Calculations on tetragonal Cr2ReO6 [P4_2/mnm] with r2SCAN+U yield a stiffness coefficient c11 of 306 GPa, a stiffness coefficient c12 of 207 GPa, a stiffness coefficient c13 of 161 GPa, a stiffness coefficient c33 of 489 GPa, a stiffness coefficient c44 of 130 GPa and a stiffness coefficient c66 of 227 GPa. Calculations on monoclinic ordered Rb0.5K0.5FeS2 [C2] with r2SCAN+rVV10 yield a stiffness coefficient c11 of 35.9 GPa, a stiffness coefficient c12 of 14.4 GPa, a stiffness coefficient c13 of 16.0 GPa, a stiffness coefficient c22 of 35.1 GPa, a stiffness coefficient c23 of 8.5 GPa and a stiffness coefficient c33 of 71.9 GPa. With r²SCAN, we obtain for Hf4ZrN4 [I4/m] a stiffness coefficient c11 of 410 GPa, a stiffness coefficient c12 of 123 GPa, a stiffness coefficient c13 of 165 GPa, a stiffness coefficient c33 of 423 GPa, a stiffness coefficient c44 of 118 GPa and a stiffness coefficient c66 of 144 GPa. Calculations on monoclinic ordered VSe0.5S1.5 [Pm] with r2SCAN+rVV10 yield a stiffness coefficient c11 of 97.2 GPa, a stiffness coefficient c12 of 49.5 GPa, a stiffness coefficient c13 of 26.4 GPa, a stiffness coefficient c22 of 138 GPa, a stiffness coefficient c23 of 15.1 GPa and a stiffness coefficient c33 of 38.1 GPa.